DFT results

## tetragonal CaScMg₂ [#123]
r2SCAN results
electrons per atom (filled shells, Sc 3d): 2.1
band centre from the Fermi level (filled shells, Sc 3d): -0.90 eV

## cubic Ni₂₁Si₂B₆ [#225]
r2SCAN results
electrons per atom (filled shells, Ni 3d): 8.8
band centre from the Fermi level (filled shells, Ni 3d): -2.33 eV
electrons per atom (filled shells, Si 3p): 3.0
band centre from the Fermi level (filled shells, Si 3p): -4.75 eV
electrons per atom (filled shells, B 2p): 2.8
band centre from the Fermi level (filled shells, B 2p): -4.94 eV

## rhombohedral Cs₆PbF₈ [#148]
r2SCAN results
electrons per atom (filled shells, Cs 5p): 5.9
band centre from the valence band top (filled shells, Cs 5p): -6.44 eV
electrons per atom (filled shells, Pb 6s): 1.9
band centre from the valence band top (filled shells, Pb 6s): -4.63 eV
electrons per atom (filled shells, Pb 6p): 0.7
band centre from the valence band top (filled shells, Pb 6p): -2.93 eV

## orthorhombic Zr₂Co₂Sn [#65]
r2SCAN results
electrons per atom (filled shells, Zr 4d): 3.2
band centre from the Fermi level (filled shells, Zr 4d): -2.28 eV
electrons per atom (filled shells, Co 3d): 7.8
band centre from the Fermi level (filled shells, Co 3d): -2.27 eV
electrons per atom (filled shells, Sn 5s): 1.4
band centre from the Fermi level (filled shells, Sn 5s): -7.94 eV

## monoclinic HgSiTe₃ [#12]
r²SCAN+rVV10 results
electrons per atom (filled shells, Hg 5d): 10
band centre from the valence band top (filled shells, Hg 5d): -7.04 eV
electrons per atom (filled shells, Si 3p): 2.5
electrons per atom (filled shells, Te 5s): 1.8
band centre from the valence band top (filled shells, Te 5s): -11.07 eV
electrons per atom (filled shells, Te 5p): 4.4

## Ti5NbBi2 [I4/mmm]
r2SCAN results
electrons per atom (filled shells, Bi 6p): 3.7
band centre from the Fermi level (filled shells, Bi 6p): -3.73 eV

## Tm2Ge2O7 [P41212]
r2SCAN results
electrons per atom (filled shells, Tm 5d): 1.1
band centre from the valence band top (filled shells, Tm 5d): -2.41 eV
electrons per atom (filled shells, Ge 4s): 0.5
band centre from the valence band top (filled shells, Ge 4s): -6.60 eV
electrons per atom (filled shells, Ge 4p): 1.0
band centre from the valence band top (filled shells, Ge 4p): -3.53 eV

## tetragonal YTiGe [#139]
r2SCAN results
electrons per atom (filled shells, Y 4d): 2.1
band centre from the Fermi level (filled shells, Y 4d): -1.82 eV
electrons per atom (filled shells, Ti 3d): 2.8
band centre from the Fermi level (filled shells, Ti 3d): -1.47 eV
electrons per atom (filled shells, Ge 4s): 1.4
band centre from the Fermi level (filled shells, Ge 4s): -8.61 eV